Calculated properties

Task: estimate the DFT-LDA result for the (11-20) surface of CuPt-ordered InGaP2 (space group R3m) (10.0 Å film).
Answer: ionization potential 5.43 eV

Q: What does r²SCAN give for γ-Y₂Si₂O₇(010) surface (10.8 Å thick film)?
A: The ionization potential is 6.69 eV.